DFT results

Within MACE-MPA-0 (machine-learned potential), Ag$_\text{Pt}$ in Ti$_2$Pt [#139] (substitution level 1/9) is found to have a ΔE$_{sub}$ of 2.08 eV. Within HSE06 hybrid DFT, Si$_\text{Pt}$ in L12 TiPt$_3$ (substitution level 1/24) is found to have a ΔE$_{sub}$ of 1.99 eV. Au substituting for Pd (site 1 of 3) in Sr2Pd4ZnP3 [C222] (1 in 12) was studied in r2SCAN meta-GGA, where its ΔE$_{sub}$ equals 0.75 eV. Within rVV10, Sb substituting for Bi (site 2 of 2) in Ge2Bi2Te5 [R3m] (1 in 8) is found to have a ΔE$_{sub}$ of 0.21 eV. Within DFT (PBEsol), Sb$_\text{Cu}$ in SrCu$_3$O$_4$ [#223] (substitution level 1/12) is found to have a ΔE$_{sub}$ of -0.64 eV. Cu$_\text{Pd}$ (site 1 of 4) in Pd$_9$Au$_2$Zn [#123] (substitution level 1/18) was studied in vdW-DF3-opt1 (remark: doubtful: it includes the strain energy of another functional's geometry), where its ΔE$_{sub}$ equals -0.12 eV. Within PET-OMat-S (machine-learned potential), a vanadium atom occupying a niobium lattice site in Nb$_2$CSi [#194] (substitution level 1/16) is found to have a ΔE$_{sub}$ of 0.15 eV. Sn$_\text{Al}$ (next to 12 Ag) in Ag$_7$Al$_3$ [#2] (substitution level 1/9) was studied in HSE06 hybrid DFT, where its ΔE$_{sub}$ equals 0.34 eV. Within r²SCAN+rVV10+SOC, La$_\text{Ca}$ in CaCu$_2$O$_3$ [#59] (substitution level 1/8) (remark: doubtful: it includes the strain energy of another functional's geometry) is found to have a ΔE$_{sub}$ of -1.44 eV. Within PET-OMAD-S (machine-learned potential), Hf$_\text{Ta}$ in ordered Ta$_{0.5}$Nb$_{0.5}$W [#123] (substitution level 1/8) is found to have a ΔE$_{sub}$ of 0.56 eV. Within HSE06 hybrid DFT, Bi$_\text{Sn}$ in BaGaSnH [#156] (substitution level 1/9) (remark: doubtful) is found to have a ΔE$_{sub}$ of 0.48 eV. Within r²SCAN+SOC, Sb$_\text{Sn}$ (next to 2 Ge and 2 Sn) in ordered Si$_{0.5}$Ge$_{0.25}$Sn$_{0.25}$ [#25] (substitution level 1/8) (remark: doubtful: it includes the strain energy of another functional's geometry) is found to have a ΔE$_{sub}$ of 0.48 eV. Al substituting for Mn in RbK2Mn2F7 [I4/mmm] (1 in 4) was studied in WC (remark: not the ground state; doubtful: it includes the strain energy of another functional's geometry), where its ΔE$_{sub}$ equals -1.22 eV. Ag$_\text{Pt}$ (next to 6 Zn) in La$_2$Pt$_5$Zn$_5$ [#47] (substitution level 1/10) was studied in HSE06 hybrid DFT, where its ΔE$_{sub}$ equals 1.39 eV. Cd substituting for Au in Nb3Au [P4/mmm] (1 in 8) was studied in MS-PBEl (remark: doubtful: it includes the strain energy of another functional's geometry), where its ΔE$_{sub}$ equals 0.94 eV. Mn$_\text{V}$ in MgVO$_3$ [#63] (substitution level 1/8) was studied in r²SCAN+rVV10 (remark: doubtful: it includes the strain energy of another functional's geometry), where its ΔE$_{sub}$ equals 3.38 eV.